At the r²SCAN+rVV10 level, FrTl4Cl5 (francium thallium chloride) (Immm) shows an electron DOS mass m_de of 0.76 m_0, an effective density of states in the conduction band at room temperature of 1.7e+19 cm⁻³, an energy offset of the second conduction band from the first of 0.17 eV, a hole effective mass of 0.91 m_0, a hole density-of-states effective mass of 1.4 m_0 and a valence-band effective DOS at room temperature of 4.2e+19 cm⁻³.